amorphous 2:1:3 indium-gallium-zinc oxide, Zn atom (bonded to 4 O at 1.93 to 2.07 Å), melt-quench model no. 3, without defects by HSE06 on r²SCAN geometries (remark: such values missed their lab check; a learned potential made the glass) => quadrupole coupling C_Q of ⁶⁷Zn 13.7 MHz
a-GaZnO (Ga:Zn = 1:2), Zn atom (bonded to 4 O; 3.32 Å from the defect) at an O vacancy with one H 3.9 Å away (charge -1; as H on metal; the missing O was bonded to 4 Zn; the metals nearest to the vacant site are Zn at 1.6 Å, Zn at 1.8 Å, Zn at 1.9 Å, Zn at 2.1 Å and Zn at 2.9 Å) by HSE06 on r²SCAN geometries (remark: such values missed their lab check; a learned potential made the glass; it may ionize in a larger cell; metals trap two of the electrons, and in HSE06 such forms are almost never as stable as charge +1; the sign means little, as η is near 1) => quadrupole coupling C_Q of ⁶⁷Zn 31.7 MHz
amorphous 1:1:4 indium-gallium-zinc oxide, Zn atom (bonded to 4 O at 1.95 to 2.05 Å) (the highest in coupling of 3 such), melt-quench model no. 5, without defects by r²SCAN (remark: such values missed their lab check; a learned potential made the glass) => quadrupole coupling C_Q of ⁶⁷Zn 17.9 MHz, field-gradient asymmetry η 0.55
a-GaZnO (Ga:Zn = 2:1), Zn atom (neighbours O at 1.93, 1.96 and 2.00 Å; H at 1.65 Å; nearest metal Ga at 2.81 Å; 1.65 Å from the defect) at interstitial H (charge -1; as H on metal; nearest metals Zn at 1.7 Å, Ga at 1.7 Å, Ga at 2.8 Å, Ga at 3.0 Å and Ga at 3.4 Å) by LAK on r²SCAN geometries (remark: such values missed their lab check; a learned potential made the glass; usually not the lowest form at this charge) => quadrupole coupling C_Q of ⁶⁷Zn 12.1 MHz, field-gradient asymmetry η 0.75
a-GaZnO (Ga:Zn = 1:5), Zn atom (bonded to 4 O; 3.90 Å from the defect) at interstitial H (charge -1; as H on metal; nearest metals Zn at 1.6 Å, Ga at 2.6 Å, Zn at 2.7 Å, Zn at 3.0 Å and Ga at 3.0 Å) by HSE06 on r²SCAN geometries (remark: such values missed their lab check; a learned potential made the glass; usually not the lowest form at this charge; includes a lasting rearrangement of the glass) => quadrupole coupling C_Q of ⁶⁷Zn 14.0 MHz
amorphous 3:1:1 indium-gallium-zinc oxide, Zn atom (bonded to 4 O at 1.82 to 2.00 Å), melt-quench model no. 6, without defects by HSE06 on r²SCAN geometries (remark: such values missed their lab check; a learned potential made the glass) => quadrupole coupling C_Q of ⁶⁷Zn -27.6 MHz
amorphous In-Ga-Zn oxide (In:Ga:Zn = 1:3:6), Zn atom (bonded to 4 O; 3.90 Å from the defect) at an O vacancy holding one H (charge +1; as H on metal; the missing O was bonded to 2 Ga and 2 Zn; nearest metals Zn at 1.8 Å, Ga at 1.9 Å, Ga at 2.4 Å, Zn at 2.4 Å and Ga at 3.5 Å) by LAK on r²SCAN geometries (remark: such values missed their lab check; a learned potential made the glass) => quadrupole coupling C_Q of ⁶⁷Zn -27.3 MHz
amorphous In-Ga-Zn oxide (In:Ga:Zn = 2:3:1), Zn atom (bonded to 5 O; to 4 O without the defect; 2.44 Å from the defect) at interstitial H (charge -1; as a hydroxyl; nearest metals Zn at 2.4 Å, Ga at 2.6 Å, In at 2.7 Å, In at 2.8 Å and Ga at 3.0 Å) by LAK on r²SCAN geometries (remark: such values missed their lab check; a learned potential made the glass; it may ionize in a larger cell; metals trap two of the electrons, and in HSE06 such forms are almost never as stable as charge +1) => quadrupole coupling C_Q of ⁶⁷Zn -27.2 MHz
a-GaZnO (Ga:Zn = 1:1), Zn atom (bonded to 3 O and 1 H; to 4 O without the defect; 1.90 Å from the defect) at an O vacancy holding one H (charge +1; as H on metal; the missing O was bonded to 1 Ga and 2 Zn; nearest metals Ga at 1.7 Å, Zn at 2.0 Å, Zn at 2.2 Å, Zn at 2.9 Å and Zn at 3.8 Å) by r²SCAN (remark: such values missed their lab check; a learned potential made the glass) => quadrupole coupling C_Q of ⁶⁷Zn -27.2 MHz, field-gradient asymmetry η 0.53
a-GaZnO (Ga:Zn = 5:1), Zn atom (neighbours O at 1.95, 1.95 and 1.97 Å; H at 1.61 Å; nearest metal Ga at 2.89 Å; 1.61 Å from the defect) at interstitial H (charge -1; as H on metal; nearest metals Zn at 1.6 Å, Ga at 1.7 Å, Ga at 3.0 Å, Ga at 3.1 Å and Ga at 3.6 Å) by r²SCAN (remark: such values missed their lab check; a learned potential made the glass; usually not the lowest form at this charge) => quadrupole coupling C_Q of ⁶⁷Zn -14.2 MHz, field-gradient asymmetry η 0.79
amorphous 1:1:2 indium-gallium-zinc oxide, Zn atom (bonded to 4 O and 1 H; to 4 O without the defect; 1.85 Å from the defect) at an O vacancy holding two H (charge 0; as two H on metals; the missing O was bonded to 1 Ga and 2 Zn; nearest metals Ga at 1.9 Å, Zn at 1.9 Å, Zn at 2.1 Å, Zn at 3.1 Å and Ga at 3.3 Å) by r²SCAN (remark: such values missed their lab check; a learned potential made the glass) => quadrupole coupling C_Q of ⁶⁷Zn 12.1 MHz, field-gradient asymmetry η 0.57
a-InZnO (In:Zn = 1:3), Zn atom (bonded to 4 O; 3.00 Å from the defect) at interstitial H (charge +1; as a hydroxyl; nearest metals Zn at 2.4 Å, Zn at 2.4 Å, Zn at 2.5 Å, Zn at 2.5 Å and In at 3.0 Å) by HSE06 on r²SCAN geometries (remark: such values missed their lab check; a learned potential made the glass; includes a lasting rearrangement of the glass; the sign means little, as η is near 1) => quadrupole coupling C_Q of ⁶⁷Zn -25.7 MHz
InGaZnO₄ (amorphous, quench rate = 3 K/ps), Zn atom (bonded to 4 O; 3.51 Å from the defect) at an O vacancy with one H 3.6 Å away (charge -1; as H on metal; the missing O was bonded to 2 In and 1 Zn; the metals nearest to the vacant site are Zn at 1.4 Å, Ga at 1.5 Å, In at 2.4 Å, Zn at 2.9 Å and Zn at 3.5 Å) by LAK on r²SCAN geometries (remark: such values missed their lab check; a learned potential made the glass; metals trap two of the electrons, and in HSE06 such forms are almost never as stable as charge +1) => quadrupole coupling C_Q of ⁶⁷Zn 33.6 MHz
a-InZnO (In:Zn = 1:2), Zn atom (bonded to 4 O at 1.93 to 2.03 Å), melt-quench model no. 3, without defects by HSE06 on r²SCAN geometries (remark: such values missed their lab check; a learned potential made the glass) => quadrupole coupling C_Q of ⁶⁷Zn 25.4 MHz
a-InZnO (In:Zn = 1:5), Zn atom (bonded to 4 O; 3.04 Å from the defect) at interstitial H (charge -1; as a hydroxyl; nearest metals Zn at 2.3 Å, Zn at 2.5 Å, Zn at 2.5 Å, Zn at 2.5 Å and In at 2.8 Å) by r²SCAN (remark: such values missed their lab check; a learned potential made the glass; it may ionize in a larger cell; metals trap two of the electrons, and in HSE06 such forms are almost never as stable as charge +1; includes a lasting rearrangement of the glass) => quadrupole coupling C_Q of ⁶⁷Zn 14.6 MHz, field-gradient asymmetry η 0.46
a-InZnO (In:Zn = 1:1), Zn atom (bonded to 4 O; to 5 O without the defect; 2.58 Å from the defect) at an O vacancy holding two H (charge +2; as one H on metal and a hydroxyl; the missing O was bonded to 2 In and 2 Zn; nearest metals Zn at 1.9 Å, In at 2.1 Å, Zn at 2.6 Å, In at 3.0 Å and In at 3.6 Å) by LAK on r²SCAN geometries (remark: such values missed their lab check; a learned potential made the glass) => quadrupole coupling C_Q of ⁶⁷Zn 18.8 MHz
amorphous 2:1:2 indium-gallium-zinc oxide, Zn atom (bonded to 4 O; 3.28 Å from the defect) at an O vacancy with one H 3.5 Å away (charge -1; as H on metal; the missing O was bonded to 1 In, 1 Ga and 1 Zn; the metals nearest to the vacant site are Zn at 1.7 Å, In at 1.9 Å, In at 2.4 Å, Zn at 3.3 Å and In at 3.4 Å) by LAK on r²SCAN geometries (remark: such values missed their lab check; a learned potential made the glass; it may ionize in a larger cell; metals trap two of the electrons, and in HSE06 such forms are almost never as stable as charge +1) => quadrupole coupling C_Q of ⁶⁷Zn -29.6 MHz
amorphous 1:4:1 indium-gallium-zinc oxide, Zn atom (bonded to 5 O at 1.97 to 2.19 Å), melt-quench model no. 4, without defects by r²SCAN (remark: such values missed their lab check; a learned potential made the glass) => quadrupole coupling C_Q of ⁶⁷Zn 20.6 MHz, field-gradient asymmetry η 0.55
amorphous 3:1:2 indium-gallium-zinc oxide, Zn atom (bonded to 5 O; to 6 O without the defect; 3.68 Å from the defect) at an O vacancy holding two H (charge +2; as one H on metal and a hydroxyl; the missing O was bonded to 1 In and 2 Zn; nearest metals Zn at 1.9 Å, Zn at 2.0 Å, In at 2.1 Å, In at 3.3 Å and Ga at 3.4 Å) by HSE06 on r²SCAN geometries (remark: such values missed their lab check; a learned potential made the glass) => quadrupole coupling C_Q of ⁶⁷Zn 15.1 MHz
amorphous 5:1:6 indium-gallium-zinc oxide, Zn atom (bonded to 4 O at 1.90 to 2.07 Å) (the lower in coupling of 2 such), melt-quench model no. 5, without defects by r²SCAN (remark: such values missed their lab check; a learned potential made the glass) => quadrupole coupling C_Q of ⁶⁷Zn -17.9 MHz, field-gradient asymmetry η 0.48